Calculated properties

Task: estimate the HISS+SOC result for the (100) surface of BaAl2S4 (P4/nbm) (15.3 Å film).
Answer: calculated band gap 5.0 eV
As measured, bulk BaAl2S4 (cubic, Pa-3) has a band gap of 4.1 eV.

Task: estimate the optB86b-vdW result for lapieite (CuNiSbS3).
Answer: calculated band gap 0.3 eV